Formula  Symmetry  System  Theory  Remark  Result
gas-phase reaction SiClF2CH3 + HF → SiClF3 + CH4  -  -  transition-state theory with Eckart tunneling on ωB97M-V//ωB97X-D3(BJ)  this method missed its lab check on rates  log10 of the rate constant in cm³ molecule⁻¹ s⁻¹ (100 °C, high-pressure limit) -34.4; log10 of the rate constant in cm³ molecule⁻¹ s⁻¹ (200 °C, high-pressure limit) -30.0; log10 of the rate constant in cm³ molecule⁻¹ s⁻¹ (300 °C, high-pressure limit) -27.2; log10 of the rate constant in cm³ molecule⁻¹ s⁻¹ (400 °C, high-pressure limit) -25.1
low-cristobalite SiO2(101) (single-silanol coverage: 4.9 nm⁻²)  -  band of the bend of OH bonded to Si (mixed with the Si-O stretch of OH bonded to Si; motion of the slab's own bonds; the higher in wavenumber of 2 such; one mode per cell) at the reacting site after the step O-HfCl3* + H2O2 → O-HfCl2(OOH)* + HCl (earlier: HfCl4 binds at O-H and loses Cl as HCl), supercell cross-section 1.6 nm²  DFT-PBEsol  such values missed their lab check in r2SCAN+rVV10; the product may have lower forms  harmonic wavenumber 982 cm-1
cristobalite-like GeSe2  I-42d  Ir on Ge's site, in the growth that favours it most, with chemical potentials relative to the elements of -1.35 eV for Ir and -0.9 eV for Ge  r²SCAN+rVV10 with HSE06 band edges  not checked against measurements  formation energy with Fermi level at valence band top (charge +2) 1.71 eV; formation energy with Fermi level at valence band top (charge +1) 1.67 eV; formation energy with Fermi level at valence band top (charge 0) 2.38 eV; formation energy with Fermi level at valence band top (charge -1) 3.62 eV; formation energy with Fermi level at valence band top (charge -2) 5.45 eV; formation energy with Fermi level at valence band top (charge -3) 7.43 eV
hydrogenated amorphous silicon, with 10% H (modelled as H12Si108)  -  reaction Si-Si + HBr → Si-Br + H-Si of one molecule with one Si-Si bond, at one 2.33 Å bond picked for a low transition state, with the attacked Si bonded to 4 Si, and the leaving Si to 4 Si at angles of 89°, 111° and 134° to the bond  rev-vdW-DF2 on r²SCAN+rVV10 geometries  barely checked against measurements; a learned potential made the glass; other bonds change too; probably about 0.2 eV too low, to judge by coupled cluster on molecules; the attacked bond doesn't fully break  activation barrier (from the molecule's lowest state beside the bond) 0.23 eV